Simulation summary

compound  space group  theory  remark  longitudinal speed of sound in a polycrystal [km/s]  transverse speed of sound in a polycrystal [km/s]  elastic Debye temperature [K]
CaYCuGa  F-43m  PET-OMat-S (machine-learned potential)  -  4.380  2.445  286.6
ordered Hf0.5Zr0.5Ir2Ga  Cmmm  HSE06  -  4.912  2.606  347.0
V6PdSb  Pm-3  MACE-MPA-0 (machine-learned potential)  -  5.240  2.655  364.3
Mg4CoNiO6  C2/m  PBEsol  -  8.159  4.665  735.7
Sr3ZnO  Pm-3m  MACE-MPA-0 (machine-learned potential)  -  3.878  2.367  256.6
CuAg  Fd-3m  PBEsol  -  4.476  2.190  302.3
ordered LaRuSi0.5Ge0.5  Imma  PBEsol  -  4.168  2.295  275.6
half-Heusler LiAlSn  -  LDA  -  4.935  2.961  353.5
HfPt2Ge3  Pm  PBEsol  -  3.264  1.065  135.6
BaSrZnMoO6  F-43m  SevenNet-0 (machine-learned potential)  -  5.515  2.728  382.9
Mn3FeB4  Pm  PBEsol  -  8.886  5.221  861.2
InB4PSbAs3  P1  PET-OMAD-S (machine-learned potential)  -  6.180  3.724  485.7
LaCuZn2Al  Imm2  PBEsol  -  4.340  2.091  264.4
ordered Hf0.5Ti0.5Ir3  Fm-3m  PBEsol  -  5.295  2.995  405.7
ordered Na1.5Li0.5SrSe2  Cm  HSE06  -  4.024  2.333  257.3
V2Mn3Al  Cmmm  PBEsol  doubtful  7.336  4.120  601.4